DFT results

MgSc3Ru2 in No. 123, substitutional Pt impurity at the Ru site, 1 in 8; HSE06; density of states N(E) averaged over approximately E_F ± 0.4 eV 0.401 states/eV per atom
BaSi2 (barium disilicide) in No. 191, substitutional Au impurity at the Si site, 1 in 24; PET-OMAD-S (machine-learned potential); energy of substitution -1.43 eV
InSe3 in No. 1, substitutional Bi impurity at the Se site (site 6 of 6), 4.17% Bi; HLE16; calculated largest E_g near the Fermi energy 1.002 eV; calculated E_gap (HOMO-LUMO) 0.000 eV
La2Pd4AgSb3 in No. 115; r2SCAN; density of states N(E) averaged over approximately E_F ± 0.4 eV 0.396 states/eV per atom